Q: What does HSE06 give for the (001) surface of IrPTe in P21/c (6.0 Å film) (remark: doubtful: it includes the strain energy of another functional's geometry)?
A: The surface formation energy is 1.09 J/m2.

Q: What does PBEsol give for La2Sc4Ge3O2(101) surface in I4/mmm, no. 139 (4.2 Å slab)?
A: The surface formation energy is 1.24 J/m2.